Simulation summary

Q: What does GFN1-xTB (tight binding) give for a neutral Va_Se center (site 2 of 7) in S1 Se7 Ta1 W3 [Pm, No. 6] (24-atom cell)?
A: The DOS within ~0.4 eV of EF is 0.154 states/eV per atom.

Q: What does r2SCAN+D3(BJ) give for the (1 1 0) surface of Ag1 Y3 Zn2 [P4/mmm, No. 123] (7.5 Å film)?
A: The calculated VBM–CBM gap is 0.00 eV.

Q: What does r2SCAN+D3(BJ) give for a neutral La_Ag center in Ag1 Ba1 La1 S3 [C2/m, No. 12] (36-atom cell, from the pure elements)?
A: The E_f is -2.22 eV.

Q: What does DFT-LDA give for the (1 0 0) surface of Bi1 Br1 Mn1 S2 [C2/m, No. 12] (12.5 Å film) (remark: not the ground state)?
A: The ionization energy is 4.19 eV.

Task: estimate the MVS result for the (1 0 0) surface of lanthanum platinum borocarbide [I4/mmm, No. 139] (3.8 Å film).
Answer: vacuum work function 3.75 eV

Task: estimate the GGA-PBEsol result for the (1 0 0) surface of Au1 In8 [I4/mmm, No. 139] (19.6 Å film) (remark: doubtful: the cells may differ in a second way, such as a distortion that only some of them made, so their differences needn't come from the stated change).
Answer: surface energy σ 0.48 J m⁻²

Q: What does r2SCAN meta-GGA give for a film with its surfaces parallel to the (100) planes of Au1 Si2 Y2 (about 10 Å thick (on the ordered crystal's own axes), with La for the outermost Y)?
A: The vacuum work function is 2.43 eV.

Q: What does PBEsol+DMFT give for Zr substituting for Ta (site 2 of 2) in Ta3W4Mo [P4/mmm] (1 in 12)?
A: The largest local d moment surviving at long times in the paramagnet is 0.016 μB and the largest equal-time local magnetic moment of any d shell is 1.723 μB.

Task: estimate the GGA-PBEsol result for the (1 0 1) surface of rutile-type calcium chloride (10.4 Å film).
Answer: electron affinity (EA) 2.09 eV

Task: estimate the r2SCAN meta-GGA result for the (1 0 0) surface of As2 Pd8 Sn1 [P-1, No. 2] (13.4 Å film).
Answer: mean nearest-neighbour distance 2.497 angstrom, separation of the film's two opposite outermost atomic planes 12.32 angstrom and smallest interatomic separation 2.400 angstrom

Q: What does r2SCAN+D3(BJ) give for a sheet of Hf3TaS2Se6 [P2/m] (1 layer)?
A: The vacuum work function is 5.02 eV.

Task: estimate the HSE06 hybrid DFT result for a neutral Va_Pt center (site 1 of 5) in Al3 Nb1 Pt12 [P4/mmm, No. 123] (32-atom cell).
Answer: DOS within ~0.4 eV of EF 0.341 states/eV per atom

Task: estimate the HSE12s result for a Cd_Mg center in Ag1 Au1 Mg2 [P4/mmm, No. 123] (1 in 16).
Answer: DOS within ~0.4 eV of EF 0.253 states/eV per atom

Q: What does GGA-PBEsol give for a Ge_P center in H1 Mg1 Na3 O8 P2 [P-1, No. 2] (1 in 6)?
A: The ΔE_sub is 5.51 eV.

Q: What does GGA-PBEsol give for the (0 1 0) surface of copper germanium sulfide [Fdd2, No. 43] (11.2 Å film)?
A: The surface energy σ is 0.48 J m⁻².

Task: estimate the r2SCAN meta-GGA result for a neutral C_Se center in C1 Se3 Te4 Y8 [R-3m, No. 166] (32-atom cell).
Answer: average outward breathing displacement of the defect's nearest neighbours -0.289 angstrom and maximum host-atom displacement Δr_max 0.349 angstrom

Task: estimate the MACE-MPA-0+D3(BJ) (machine-learned potential) result for Al3 Ga1 Mg4 S10 [Cm, No. 8].
Answer: volume 19.6 A^3/atom

Task: estimate the rMS-RPBEl result for As4 Cu3 Pt1 Sr2 [P-4m2, No. 115].
Answer: DOS within ~0.4 eV of EF 0.383 states/eV per atom

Task: estimate the PBEsol+DMFT result for vanadium substituting for tin in 1T-tin diselenide [P-3m1, No. 164] (25% V).
Answer: largest local d moment surviving at long times in the paramagnet 2.806 μB and largest equal-time local magnetic moment of any d shell 3.111 μB

Q: What does HISS+SOC give for the (0 0 1) surface of marrite (AgPbAsS3) (3.6 Å film)?
A: The electron affinity (EA) is 3.47 eV.

Task: estimate the PET-OMat-S (machine-learned potential) result for the (0 0 1) surface of Pb1 Te2 [Pa-3, No. 205] (7.6 Å film).
Answer: surface energy σ 0.11 J m⁻²

Task: estimate the mBEEF result for In2 Se3 Y7 [C2/m, No. 12].
Answer: calculated VBM–CBM gap 0.00 eV

Q: What does r2SCAN meta-GGA give for Ag3 Cu1 Mo2 Pd10 [Amm2, No. 38]?
A: The volume is 15.1 A^3/atom.

Q: What does DFT-LDA give for the (1 0 0) surface of Ca1 Mn1 O1 S1 [Cmc2_1, No. 36] (9.4 Å film) (remark: not the ground state)?
A: The electron affinity (EA) is 3.09 eV.